Calculated properties

[DFT-LDA] Ta5Mn4Co in P4/mmm, tetragonal: average DOS within approximately ±0.2 eV of the Fermi level = 0.592 states/eV per atom, spin polarization near E_F = 9.96 %, highest spin magnetic moment among all atomic sites = 0.626 μ_B
[r2SCAN meta-GGA] LaYSbP in R3m, rhombohedral: average DOS within approximately ±0.2 eV of the Fermi level = 0.113 states/eV per atom, G_Hill = 42.14 GPa, Young's modulus E in the Hill approximation = 105.1 GPa, C11 = 118.5 GPa, C12 = 37.27 GPa, C13 = 49.25 GPa
[r2SCAN meta-GGA] Hf5TaAg2 in P-4m2, tetragonal, +2.4% uniaxial strain along [001]: unit cell dimension a = 5.405 Å, c lattice constant = 5.531 Å, ρ = 13.25 g/cm3, mean nearest-neighbour distance = 2.785 Å, min. Ta–1NN distance = 2.766 Å, maximum first-shell Ta–neighbour separation r_max = 3.299 Å
[DD-RSH-CAM] C20Cl14N4 in P-1, triclinic, at 3 GPa: calculated lowest direct band-gap energy E_dir = 2.999 eV
[HSE06+D3(BJ)] Ta2MoS2Se4 in P3m1, trigonal (remark: doubtful: it includes the strain energy of another functional's geometry): E_form = -0.89 eV/atom
[r2SCAN+rVV10] HfTi2PtSe8 in P2/m, monoclinic, +3.6% shear strain between [100] and [010]: average DOS within approximately ±0.4 eV of the Fermi level = 0.247 states/eV per atom, strain energy per atom = 3.949 meV/atom, shear stress = 1.503 GPa
[mBJ] RbAlSe2O8 in P-3m1, at 4 GPa (remark: doubtful): harmonic average of the effective mass of holes over crystal directions = 2.496 m_0
[MS-PBEl] SnMo2S4Te2 in Cm: average DOS within approximately ±0.2 eV of the Fermi level = 0.140 states/eV per atom